First-principles data

Calculations on BaY(PO4)2 (C2/m) with r2SCAN and HSE06 yield an εs of 10.0.

With r²SCAN, we obtain for Be2GeSiP4 (I-4, No. 82) an εs of 10.3.

Calculations on Lu11Y5O24 (C2) with r²SCAN yield an εs of 12.8.

With r²SCAN, we obtain for BaAl4O7 (C2/c, No. 15) an εs of 7.5.

With r²SCAN, we obtain for BaSc2S4 (Pnma, No. 62) an εs of 16.8.

Calculations on Mg14CdZnO16 (Pmmm) with r²SCAN yield an εs of 11.7.

Calculations on Ba4TeSe3 (Pmmm) with r2SCAN and r2SCAN+rVV10 yield an εs of 12.4.

Calculations on C5H8LiNO4 (P1) with r2SCAN and r2SCAN+rVV10 yield an εs of 4.4.

With r²SCAN, we obtain for KAgO (I4/mmm) an εs of 5.9.

With r²SCAN, we obtain for BaGaON (Pca21, No. 29) an εs of 25.8.

With r²SCAN, we obtain for CaAgInF6 (P42nm, No. 102) an εs of 6.5.

With r2SCAN+U and HSE06, we obtain for V2O3F (Imma, No. 74) an εs of 15.7.

With r2SCAN and r2SCAN+rVV10, we obtain for BaZnSe2 (Pnma, No. 62) an εs of 11.8.

With r2SCAN and r2SCAN+rVV10, we obtain for HgCdS2 (I-42d, No. 122) an εs of 14.3.

Calculations on Ca3Cu2O4Br2 (I4/mmm) with r2SCAN+rVV10 and HSE06 yield an εs of 9.9.

Calculations on magnesium tantalate (Pbcn, No. 60) with r²SCAN yield an εs of 17.6. When MgTa2O6 (P42/mnm) is measured, the static permittivity is 30.3 (ceramic, at microwave frequencies).

With r2SCAN and r2SCAN+rVV10, we obtain for trigonal magnesium bismuthide an εs of 29.5.

With r2SCAN and r2SCAN+rVV10, we obtain for Zn2TeSe (Cm, No. 8) an εs of 10.0.

With r²SCAN, we obtain for CBTS (C2, No. 5) an εs of 10.4.

Calculations on Li5BiO5 (C2/m, No. 12) with r²SCAN yield an εs of 17.5.

With r2SCAN and r2SCAN+rVV10, we obtain for palladium(II) hexafluoroantimonate (P-1, No. 2) an εs of 4.5.

With r²SCAN, we obtain for AgScHfS4 (Imma, No. 74) an εs of 20.4.

With r2SCAN+U and HSE06, we obtain for YIG (Ia-3d, No. 230) an εs of 15.9. In experiments on it, the static permittivity is 15 (garnet, commercial microwave garnet).

Calculations on Cu3NiO(PO4)2 (P21/c) with r2SCAN+U and HSE06 yield an εs of 8.7.